Computed values

K2FeGeTe4 [I-42m], +1% uniaxial strain along [001], other dimensions held / WC / max. atomic spin moment m_s: 3.151 μB